Simulation summary

Formula	Space group	Case	Method	Result
TcVHf	Imma	(3 0 1) surface plane	r2SCAN meta-GGA	surface energy per unit area 3.02 J m⁻²
mercury ferrite (HgFe2O4)	Fd-3m	-	HSE06 hybrid DFT	enthalpy of formation -1.28 eV atom⁻¹
GaTi2C MAX phase	-	(10-11) surface plane	r2SCAN meta-GGA	surface energy per unit area 2.22 J m⁻²
magnesium nitride chloride (Mg2NCl)	R-3m	-	AFQMC on cohesion (with the RPA's size correction)	AFQMC atomization energy per atom 3.749 eV atom⁻¹; fraction of the cohesive energy due to electron correlation 38 %